{"compound": "rhombohedral Sb8Te9", "space_group": "R-3m, no. 166", "method": "r2SCAN+rVV10", "ρ_calc [g/cm³]": 6.37, "decomposition energy ΔEd (compound minus competing phases) [meV/atom]": -2, "crystal binding energy relative to isolated atoms [eV/atom]": 2.76, "density of states at the Fermi level [per eV per atom]": 0.01}
{"compound": "monoclinic InMoO4", "space_group": "P2/c, no. 13", "method": "r2SCAN+rVV10", "largest local moment [μB]": 0.46, "magnetization [T]": 0.00, "energy advantage of parallel spin alignment over the best alternative arrangement [meV per magnetic atom]": -20}
{"compound": "orthorhombic Y4OsTe", "space_group": "Pnma, no. 62", "system": "neutral Te vacancy defect, Te-rich regime", "method": "r2SCAN+rVV10", "ΔEf [eV]": 4.41}
{"compound": "monoclinic tellurium pentoxide", "space_group": "P2_1, no. 4", "method": "HSE", "theoretical lowest direct bandgap [eV]": 3.37, "theoretical band-gap energy (incl. SOC) [eV]": 3.16}
{"compound": "tetragonal AgIn2AsTe2", "space_group": "I-4m2, no. 119", "system": "neutral Ag vacancy defect", "method": "r2SCAN+rVV10", "vacancy-induced change in total magnetic moment [μB]": 0.00}
{"compound": "triclinic barium hexatitanate", "space_group": "P-1, no. 2", "system": "Pd on the Ti site", "method": "r2SCAN, against HSE06's band edges", "EC − ED [eV]": 3.54, "acceptor CTL w.r.t. VBM [eV]": 2.69, "min(ET − EV, EC − ET) for the deepest defect level [eV]": 1.62}
{"compound": "trigonal Rb2SnAs2Se6", "space_group": "P-3, no. 147", "method": "G0W0 from r2SCAN", "quasi-particle gap from single-shot GW [eV]": 1.40}
{"compound": "rhombohedral Ba2BiSbO6", "method": "r2SCAN+rVV10", "formation energy per atom [eV/atom]": -2.32}
{"compound": "beta-distrontium silicate(001) slab", "method": "r²SCAN", "remark": "about 1.2 eV more on a face of like energy", "semi-local DFT electron affinity (EA) [eV]": -0.94, "ionisation potential from a semi-local functional [eV]": 4.43}
{"compound": "orthorhombic ZnGaON", "space_group": "Pca2_1, no. 29", "method": "the study of doping limits (r2SCAN, against HSE06's band edges)", "n-type Fermi-level pinning position below the conduction band edge [eV]": -0.44, "EF − EV at the p-type doping limit [eV]": 1.90, "lesser of the p-type doping limit above EV and the n-type doping limit below EC [eV]": -0.44}
{"compound": "Hf5Ge3", "space_group": "P63/mcm", "system": "(10-12) surface", "method": "GGA-PBEsol", "γ_surf [J m-2]": 1.97}
{"compound": "tetragonal Ca24Hf3NbO32", "space_group": "P4/mmm, no. 123", "method": "r²SCAN", "cell volume per atom [Å^3/atom]": 14.4}